DFT results

## MgNb2Ir2 (P4/mbm)
r²SCAN results
density of electronic states at ε_F: 0.62 per eV per atom

## BaSrPd2Al4 (Amm2)
r²SCAN results
density of electronic states at ε_F: 0.42 per eV per atom